Computed values

Crystal	Space group	Case	Method	Remark	Result	experiment
ordered BiSbSe0.5Te2.5	-	neutral Te on the Sb site (next to 6 Te) in a sheet, 20-site supercell	DFT (PBEsol)	doubtful	cell spin magnetic moment 0.333 μ_B; highest spin moment of any atom 0.067 μ_B	-
InGaAlAs3(10-10) surface	P6_3mc	7.1 Å thin film	r2SCAN+SOC	doubtful: it includes the strain energy of another functional's geometry	surface energy per unit area 0.57 J m⁻²	-
C40 VSi2(0001) surface	P6_422	6.4 Å thin film	r2SCAN meta-GGA	-	density of electronic states g(E) within roughly 0.2 eV on either side of the Fermi level 0.349 states/eV per atom; spin polarization near the Fermi level -11.73 %; highest spin moment of any atom 1.405 μ_B	-
wurtzite InN(11-20) surface	-	3.6 Å thin film	r2SCAN meta-GGA	-	conduction band minimum below the vacuum level 4.29 eV	InN (P63mc): electron affinity 5.8 eV (approximate value)
ordered Hf0.5Ti0.5C	C2/m	Nb substitutional on Ti, 25% Nb-doped	DFT (PBEsol)	-	density of electronic states g(E) within roughly 0.4 eV on either side of the Fermi level 0.190 states/eV per atom	-
ordered Al0.25In0.75Sb0.5As0.5	Cmm2	-	DFT (PBE)	doubtful	Hill shear modulus 22.92 GPa; VRH Young's modulus 58.72 GPa; Poisson's ratio (Voigt–Reuss–Hill average) 0.281; hardness (Vickers, empirical estimate) 3.461 GPa; aggregate compressional wave velocity V_P 3.865 km/s; polycrystalline shear wave velocity 2.134 km/s	-
ZrCuSi2	P4/nmm	In substitutional on Si (4-fold site), 1 of 16 replaced	DFT (PBE)	-	density of electronic states g(E) within roughly 0.4 eV on either side of the Fermi level 0.387 states/eV per atom	-
Cr2CO(11-20) surface	P-6m2	8.2 Å thin film	DFT (PBE)	doubtful	density of electronic states g(E) within roughly 0.2 eV on either side of the Fermi level 0.826 states/eV per atom	-
ThCo2As2	-	(100) film, thickness ≈ 8 Å, indices referred to the ordered cell, Ni substituted for the outermost Co	r2SCAN meta-GGA	doubtful	workfunction 4.05 eV	-
W2MoTeS2Se3	-	sheet	HSE06 hybrid DFT	doubtful	valence band maximum below the vacuum level 5.77 eV	-
IrPt2Cu3	P3m1	Ga substitutional on Pt (next to 6 Cu and 6 Pt), 25% Ga-doped	DFT (PBEsol)	-	density of electronic states g(E) within roughly 0.4 eV on either side of the Fermi level 0.781 states/eV per atom; highest spin moment of any atom 0.004 μ_B	-
ScAuGe	P63mc	(11-20) surface, 8.7 Å film	WC	doubtful: the gap is so narrow that the bands may be crossed or inverted	calculated E_g 0.11 eV	-
Ga3P2As(100) surface	Imm2	7.8 Å thin film	DFT (PBEsol)	-	valence band maximum below the vacuum level 5.23 eV	-
Fe2PBr	P4mm	sheet, N = 2 layers	PBE+rVV10L	doubtful	workfunction 5.41 eV	-
beta-Sn(110) surface	-	4.2 Å thin film	DFT (PBE)	doubtful	density of electronic states g(E) within roughly 0.2 eV on either side of the Fermi level 0.569 states/eV per atom	-
Na4MgTe2Cl2	I4/mmm	(100) surface, 11.8 Å film	DFT (PBE)	-	average nearest-neighbor distance ⟨d_NN⟩ 2.764 Å; height difference between the highest and lowest nuclei in the film 9.591 Å; minimum atomic pair distance r_min 2.587 Å	-
SnSe2	Fd-3m	-	SevenNet-l3i5 (machine-learned potential)	-	K_0 28 GPa	-
PtCoSi4(11-20) surface	R-3m	3.9 Å thin film	DFT (PBEsol)	-	workfunction 4.82 eV	-
ordered AlP0.4As0.6	R3m	Pb substitutional on Al (site 3 of 5), 1 of 15 replaced	DFT-LDA	-	calculated max. energy gap near E_F 0.774 eV; calculated E_LUMO − E_HOMO 0.000 eV	-
PtPdGeSi	P2_1/m	-	SevenNet-0 (machine-learned potential)	-	formation enthalpy -0.57 eV per atom	-
niningerite (MgS)	-	neutral native S interstitial, in the magnesium-rich limit, using a cell of 32 atoms	SCAN	doubtful: the cell, or its vacuum, may be too small for this result	formation energy 6.13 eV	-
ordered Hf0.75Zr0.25S1.25Se0.75	Cm	-	r2SCAN+D3(BJ)	-	S–neighbour distance averaged over the 3 closest atoms 2.550 Å	-
As2Te3	C2/m	-	PBE+D3(BJ)	-	mean spacing of neighbouring layers 6.969 Å	-
Al2B2As3Sb(010) surface	Cm	5.6 Å thin film	DFT (PBEsol)	-	surface energy per unit area 0.80 J m⁻²	-